Ti3SiO8 in C222 / rigid-ion Morse (force field) / formation energy referenced to the I41/amd phases of TiO2 and SiO2 32.92 meV atom⁻¹